Simulation summary

K7Ca8Bi8CuCl48 (P1, no. 1) | HSEsol | mean atomic volume 31.7 Å³/atom